compound & symmetry & method & remark & computed band gap [eV] & observed \\
\hline
tetragonal CsNdNb2O7 & P4/mmm, No. 123 & DFT-HSE06 & 4f levels left out & 2.91 & CsNdNb2O7 (phase not stated): band gap = 3.64 eV (powder) \\